Simulation summary

NaMg2Au (space group Fm-3m); r2SCAN, from the optical spectrum; plasma energy of the free electrons: 6.92 eV
Cu2H (space group P-3m1); r2SCAN, from the optical spectrum; plasma energy of the free electrons: 6.77 eV
cubic NaCuSb (space group F4̄3m); r2SCAN, from the optical spectrum; plasma energy of the free electrons: 5.50 eV
half-Heusler MgPdSb (space group F4̄3m); r2SCAN, from the optical spectrum; plasma energy of the free electrons: 6.27 eV
InTiS2 (space group R-3m); r2SCAN+rVV10, from the optical spectrum; plasma energy of the free electrons: 4.57 eV
trigonal SrTiTa₂S₆ (space group P3̄1m); r2SCAN, from the optical spectrum; plasma energy of the free electrons: 3.54 eV
tetragonal CaBiI (space group I4/mmm); r2SCAN, from the optical spectrum; plasma energy of the free electrons: 4.44 eV
cubic RuPtBe₂ (space group Fm3̄m), wavelength: 633, thickness: 10; PBEsol, from the optical spectrum; plasma energy of the free electrons: 7.79 eV